Computed values

* monoclinic Cs2FeGaS4 (C2, #5), (001) biaxial strain, ε = +3%: LDA magnetic moment 0.00 Bohr magnetons per atom
* tetragonal La2FeAlO6 (P4/mmm, #123): MACE-MPA-0 (machine-learned potential) lowest ω_opt(Γ) (< 0 if imaginary) -160.9 cm⁻¹
* ScGeInTe4 (I-4m2): PET-MAD-S 1.6 (machine-learned potential) (remark: without LO-TO splitting) maximum zone-center phonon frequency (no LO-TO splitting) 195 cm⁻¹
* A15 Cr3Os: PBE mass density 11.51 g/cc, avg. NN distance r_NN 2.389 angstrom, lattice parameter a 4.640 angstrom, Cr-site bond length averaged over the 14 nearest neighbours 2.696 angstrom; vs experimental value: a = 4.699 Å (A15)
* ScB3N4 (Pmm2): PET-MAD-S 1.6 (machine-learned potential) (remark: doubtful: it includes the strain energy of another functional's geometry) E_f -0.62 eV atom⁻¹
* trigonal TiAl (P-3m1, #164): rev-vdW-DF2 mean atomic volume 16.7 Å³/atom
* monoclinic TaMoCo3Ni3 (Pm, #6), -2.25% (001) biaxial strain, out-of-plane dimension fixed: PBE calculated band gap 0.00 eV
* tetragonal MoFe2Al (I4/mmm, #139), (001) biaxial strain, ε = +0.75%: MACE-MPA-0 (machine-learned potential) (remark: doubtful) energy relative to the unstrained structure 1.087 meV per atom, mean in-plane stress (negative in compression) 1.849 GPa